DFT results

Q: What does r2SCAN+rVV10 shifted to the HSE06 gap give for Rb2PdS2 (space group Immm)?
A: The refractive index at 589 nm (along a) is 2.81, the refractive index at 589 nm (along b) is 2.39 and the refractive index at 589 nm (along c) is 2.00.

Q: What does r2SCAN give for La<sub>4</sub>CuO<sub>7</sub> (space group C2/m)?
A: The electron mass (along b) is 0.53 m_e and the electron mass (along a) is 5.7 m_e.

Task: estimate the r2SCAN+rVV10 result for K2CePaSe4 (space group P2/m).
Answer: formation energy -1.8 eV per atom

Q: What does r2SCAN give for CaYMn4Ge4 (space group P4/mmm)?
A: The electrons per atom (filled shells, Ge 4p) is 3.5 and the band centre from the Fermi level (filled shells, Ge 4p) is -3.17 eV.

Task: estimate the r2SCAN result for Zn3Ga (space group Pm-3m).
Answer: unscreened plasma energy of free electrons 11.75 eV, lowest plasmon 12.96 eV, plasmonic quality −ε1/ε2 at 633 nm 1.8, sunlight absorbed by an opaque piece 10 %, daylight through a 10 nm film 13 % and mean interband ε2 from 800 to 2500 nm 32

Q: What does r2SCAN give for Fe<sub>2</sub>IrSi (space group Immm)?
A: The interband ε2 (0.5 eV) is 21, the interband ε2 (0.75 eV) is 17, the interband ε2 (1 eV) is 16, the interband ε2 (1.25 eV) is 22, the interband ε2 (1.5 eV) is 26 and the interband ε2 (2 eV) is 18.

Q: What does r2SCAN give for KLi6BiO6 (space group R-3m)?
A: The mean Bader basin volume (K) is 18.3 Å³, the mean Bader basin volume (Li) is 2.9 Å³, the mean Bader basin volume (Bi) is 12.8 Å³ and the mean Bader basin volume (O) is 16.6 Å³.

Q: What does r2SCAN give for Hf5Ir3 (space group P63/mcm)?
A: The states at the Fermi level is 0.87 per eV per atom.